Calculations on ordered VMoSi3.5Ge0.5 (No. 8) with r2SCAN meta-GGA yield an average distance from Ge to its 10 nearest neighbors of 2.608 Å and an average distance from Si to its 10 nearest neighbors of 2.603 Å.